Simulation summary

According to DFT-r2SCAN, the N_O–La_Hf pair in ferroelectric orthorhombic hafnia (charge 0, at a 4-fold site of O, C1 symmetry, atom: the defect's N, with 1 O, 3 Hf and 1 La as neighbours) (remark: the structure may be metastable in r2SCAN) has a single-atom (Einstein) wavenumber (stiffest axis, with all other atoms held) of 707 cm-1, a single-atom (Einstein) wavenumber (middle axis, with all other atoms held) of 625 cm-1 and a single-atom (Einstein) wavenumber (softest axis, with all other atoms held) of 443 cm-1.